DFT results

According to r2SCAN+rVV10, SnZrSi₂Se₆ (R3, rhombohedral) has a calculated band gap of 1.26 eV.